HSE06 ΔSCF on r2SCAN+rVV10 geometries predicts that a surface N atom (bonded to 3 Si; 3.2 Å below the surface's top heavy atom; one of 12 alike) of β-Si3N4(0001) with 6.0 Cl and 6.0 NH per nm² (remark: its lab check passed, but had no case like this) has a core-level N 1s binding energy (from the vacuum level, calibrated to one measured line) of 402.90 eV.
PBEsol on rescaled r2SCAN geometries predicts that a freestanding 1.8-nm-thick (111)-oriented thin film of RhAl (Pm-3m, No. 221) (21 atomic layers, both faces Al-terminated) (remark: this method missed its lab check on elements' work functions) has a work function of 4.62 eV.
binary-encounter-Bethe (BEB) theory on Hartree-Fock orbitals with an ωB97M-V threshold gives gaseous Zr(OMe)4(OH2) (name: aquatetramethoxozirconium) (remark: not checked against measurements; Hartree-Fock's electronic state may differ from DFT's) a peak total electron-impact ionization cross section of 23.5 Å² and an electron energy at the peak of the ionization cross section of 86 eV.
LAK on r2SCAN geometries gives a 3C-SiC crystal (F-43m) with 1.5×10²¹ tellurium atoms per cubic centimeter incorporated on 3.12% of its silicon sites (periodic array of neutral dopants, at the undoped r2SCAN lattice, site symmetry -43m, no spin-orbit coupling) (remark: not checked against measurements) a calculated band gap of the undoped host of 2.134 eV.
r²SCAN predicts that a Zn atom (bonded to 4 O; 3.61 Å from the defect) (the higher in coupling of 2 such) at interstitial H (charge +1; as a hydroxyl; nearest metals In at 2.6 Å, In at 2.6 Å, Ga at 2.8 Å, Zn at 3.4 Å and In at 3.5 Å) in underdense amorphous InGaZnO4 of density 4.75 g/cm³ (remark: such values missed their lab check; a learned potential made the glass) has a quadrupole coupling C_Q of ⁶⁷Zn of 26.6 MHz and a field-gradient asymmetry η of 0.84.
RPBE//rev-vdW-DF2 gives the reaction SiHF2* → SiF2* + H* on Ru(0001) (remark: not checked against measurements) a reaction energy (each species adsorbed separately) of -0.05 eV.
transition-state theory on optB88-vdW//r2SCAN+rVV10 gives the reaction Ru(tmm)(CO)3 → Ru(tmm)(CO)2* + CO (Ru(tmm)(CO)3 = tricarbonyl(trimethylenemethane)ruthenium) on a-SiO2 slab with 4.1 surface OH per nm² (1.45 nm² cell, gas at 10 Pa) (remark: r2SCAN+rVV10 missed its lab check on sticking probabilities; one patch of a glass that a learned potential made; the adsorbed and transition states count from slightly different forms of the surface; the saddle may be that of another motion; the slab has a lower form; with estimated vibrations) a log10 of the rate constant of the reaction from the adsorbed state in s⁻¹ (250 °C) of -4.5.
RPBE on r2SCAN+rVV10 geometries predicts that single Ru atom on a pristine 2D GaS sheet, one monolayer thick and freestanding (remark: the same calculation in r2SCAN+rVV10 missed its lab check; the highest hop lies on one face, not in the crossing) has an energy relative to the free atom (at the transition state for passing through) of -1.08 eV.
transition-state theory with Eckart tunneling on ωB97M-V//ωB97X-D3(BJ) gives the gas-phase ligand exchange Al(CH3)3 + Si2H6 → AlH(CH3)2 + CH3SiH2SiH3 (remark: not checked against measurements) a log10 of the rate constant in cm³ molecule⁻¹ s⁻¹ (100 °C, high-pressure limit) of -27.7, a log10 of the rate constant in cm³ molecule⁻¹ s⁻¹ (200 °C, high-pressure limit) of -24.9, a log10 of the rate constant in cm³ molecule⁻¹ s⁻¹ (300 °C, high-pressure limit) of -23.1 and a log10 of the rate constant in cm³ molecule⁻¹ s⁻¹ (400 °C, high-pressure limit) of -21.8.
r2SCAN with spin–orbit coupling predicts that YGa2 (P6/mmm, No. 191) (r2SCAN structure) (remark: the lattice has imaginary phonons at 295 K in one or more functionals) has a ballistic conductance per area (across the (0001) plane) of 0.402 ×10¹⁵ S/m², a ballistic conductance per area (across the (10-10) plane) of 0.496 ×10¹⁵ S/m², a ballistic conductance per area (across the (11-20) plane) of 0.495 ×10¹⁵ S/m² and a ballistic conductance per area (across the (10-11) plane) of 0.477 ×10¹⁵ S/m².
LDA predicts that NaCl-type AlN with Y substituting 41.7% of the cations (stress-free, one quasi-random Al28Y20N48 cell) (remark: the same calculation in r2SCAN+rVV10 missed its lab check) has an energy relative to the wurtzite phase of 159.0 meV per formula unit.
r2SCAN+rVV10 gives a free-standing (111) slab of polar orthorhombic (Pca21) ZrO2 with 3 cation layers (polar axis c, with 4 H2O taken up on each face and 1 × (H⁺ taken off on the positive face and H⁺ added on the negative face) per 46 Å² cell) (remark: not checked against measurements) a surface stress along the cell's 7.17 Å edge (positive if tensile) of 0.05 N/m, a surface stress perpendicular to the cell's 7.17 Å edge (positive if tensile) of 0.35 N/m and a magnitude of the shear surface stress along the cell's 7.17 Å edge of 0.31 N/m.
r2SCAN-D4//ωB97X-D3(BJ) gives the gas-phase ligand exchange WF6 + SiCl4 → WClF5 + SiCl3F (remark: not checked against measurements) an activation enthalpy at 298 K (from separated reactants, singlet path) of 130.4 kJ/mol.
r2SCAN on HSE06 geometries gives the O–H complex (O_i–H_i) in corundum (Al2O3) (charge 0, spin 1/2, about C1 symmetry, nucleus: O with 2 Al at 1.80 to 1.89 Å and 1 O at 1.86 Å, part of the defect and with the most spin) (remark: this charge is never the stable one; in a test radical the isotropic part was over 25% off the all-electron value) an isotropic ¹⁷O hyperfine coupling a of -99.9 MHz and an axial ¹⁷O hyperfine coupling b (A∥ = a + 2b) of -101 MHz.
r2SCAN+rVV10 gives methanesulfonic acid adsorbed on TiN(100) (clean surface) (1.16 nm² cell) a change in the cell's dipole moment on adsorption (positive if its positive end points outward) of 0.20 e Å, a change in work function on adsorption of -0.32 eV, a zero-point correction to the adsorption energy of 0.01 eV and a harmonic entropy of adsorption (250 °C, 1 bar) of -171 J/(mol K).
rev-vdW-DF2 predicts that adsorbed C2H5 on the (111) surface of rhodium (1.01 nm² cell) (remark: a forced packing, past saturation) has a work function (9.9 per nm²) of 3.74 eV and a mean Bader charge per adsorbate (9.9 per nm²) of -0.15 e.
LDA on r2SCAN+rVV10 geometries predicts that a (0001) slab in vacuum with 4 cation layers cleaved from bulk wurtzite AlN (space group P6_3mc) (2×2 cell, with 3 × (F⁻ added on the positive face and H⁺ added on the negative face) per 33 Å² cell) (remark: not checked against measurements) has a surface energy (mean of both faces, relative to the crystal and free HF at 0 K) of -0.10 J/m² and an energy relative to the bulk wurtzite (P63mc) phase and free HF at 0 K of -26.9 meV per cation.
ωB97X-D3(BJ) predicts that gaseous Pt(acac)2⁺ (doublet, cation of: bis(acetylacetonato)platinum) has a Pt-O distance (center to ligand) of 1.944 Å, a smallest O-Pt-O angle of 87 degrees and a largest O-Pt-O angle of 180 degrees.
PBEsol + transition-state theory with r2SCAN vibrations predicts that RuSi (Pm-3m, No. 221) (0.2 at.% excess Ru) (remark: the same calculation in r2SCAN missed its lab check on diffusion in compounds; a lower path may exist) has a Arrhenius activation energy at 300 °C of the net-transport (not tracer) diffusivity of Si of 1.99 eV, a log10 of the net-transport (not tracer) diffusivity of Si in cm²/s at 100 °C of -30.4, a log10 of the net-transport (not tracer) diffusivity of Si in cm²/s at 300 °C of -21.0 and a log10 of the net-transport (not tracer) diffusivity of Si in cm²/s at 400 °C of -18.4.
DD-PBE0 predicts that N_O in amorphous In-Zn oxide (In:Zn = 1:5) (remark: a learned potential made the glass; not checked against measurements, and a related check on crystals missed; a single hole may be bound too weakly) has a standard deviation over sites of the transition level (+1/0) of 0.33 eV, a standard deviation over sites of the transition level (0/-1) of 0.15 eV, a standard deviation over sites of the transition level above valence band (+1/0) of 0.35 eV and a standard deviation over sites of the transition level above valence band (0/-1) of 0.17 eV.
transition-state theory on optB88-vdW//r2SCAN+rVV10 predicts that the reaction Mo(NMe2)4 → Mo(NMe2)3* + NMe2* (Mo(NMe2)4 = tetrakis(dimethylamido)molybdenum) on pristine Co(0001) (0.84 nm² cell, gas at 10 Pa) (remark: r2SCAN+rVV10 missed its lab check on sticking probabilities; crowded by its periodic images) has a log10 of the rate constant of the reaction from the adsorbed state in s⁻¹ (250 °C) of 9.4.
PBE0-D3(BJ) on r2SCAN+rVV10 geometries gives the reaction Si-Si + NH3 → Si-NH2 + H-Si of one molecule with one Si-Si bond in amorphous SiOₓ with x = 1.5 (modelled as Si44O66) (at one 2.34 Å bond picked as typical, with the attacked Si bonded to 2 O and 2 Si, and the leaving Si to 4 Si at angles of 96°, 97° and 104° to the bond) (remark: the glass is a bond-switching model; the highest of 2 saddles) a calculated gap of the cell at Γ (at the transition state) of 3.36 eV.
PBEsol ΔSCF on r2SCAN+rVV10 geometries gives a surface F atom (bonded to 3 La; 0.2 Å below the surface's top heavy atom; one of 10 alike) of fluorinated hexagonal La2O3(0001), with 15.0 F per nm² (remark: its lab check passed, but had no case like this; one of several forms of this termination; the surface is metastable, as it has a lower form; a little less sure, as it converged slowly) a core-level F 1s binding energy (from the vacuum level, calibrated to one measured line) of 690.04 eV.
optB88-vdW//rev-vdW-DF2 predicts that a WAl5(10-11) slab (P6_322, No. 182) (outer planes as cut: Al/Al/Al/Al at depths of 0.0/0.3/0.6/1.0 Å, number 1 by rising energy of 3 such terminations, which differ deeper down) (remark: not checked against measurements) has a surface energy (at mid-range chemical potentials) of 1.42 J/m².